LC-ωPBE gives a Si dangling bond (backed by two Si and one Ge, a model of the Pb1 centre) near the interface of SiO2/Si0.5Ge0.5(001) interface with the Si0.5Ge0.5 strained to Si (1.0 Å into the Si0.5Ge0.5 from interface 1, total charge 0, reaction: Si• + HF → Si-F + H) (remark: one path at one site in one model; the released atom ends up bonded, not free; not checked against measurements) a ΔEIS vs. DB⁰ + HF(g) of -0.08 eV and an EFS relative to neutral DB + HF(g) of 0.25 eV.